Crystal & System & Method & Remark & Isotropic part of the C-13 hyperfine tensor on the atom with the most spin, charge state +1 [MHz] \\
\hline
interstitial O near the interface of SiO2 on the polar faces of 4H-SiC (model 3) & 0.7 Å into the amorphous SiO2 from interface 1, the Si face, (0001), of 4H-SiC against SiO2, bonded to 1 C + 1 Si at charge +2, bonded to 2 Si at charge -2 & HSE & one site in one model; this method missed its lab check & 33.6 \\
C on N's site with added H near the interface of Al2O3 on GaN(0001) & d = 4.1 Å into GaN, interface 1: Ga-polar GaN(0001)/Al$_{2}$O$_{3}$ & HSE & one site in one model; this method missed its lab check & 45.2 \\